DFT results

amorphous In-Ga-Zn oxide (In:Ga:Zn = 1:3:2), Zn atom (neighbours O at 1.90, 1.95, 1.96 and 2.05 Å; nearest metal Ga at 2.79 Å; 2.31 Å from the defect) at an O vacancy (charge +2; the missing O was bonded to 1 In, 2 Ga and 1 Zn; nearest metals In at 2.1 Å, Zn at 2.3 Å, Ga at 2.4 Å, Ga at 2.4 Å and In at 2.8 Å); r2SCAN (remark: not checked against measurements; a learned potential made the glass; without the cell's charged background, about 0.2 eV higher per unit of positive charge; with the core hole its sign may differ); Zn 1s binding energy shift in the initial-state approximation, relative to the Zn mean in the pristine film: 0.30 eV; initial-state Zn 1s core-level shift (CLS) from the same atom's binding energy in the pristine structure: 0.53 eV